compound, space group, case, method, remark, transition level ε(+1/−1) measured from the VBM [eV], transition level ε(+1/−1) measured down from the CBM [eV]
hexagonal MgNa6S4, P63mc, point defect H_i, r2SCAN with HSE06 band edges, further charges may be stable, 2.22, 1.34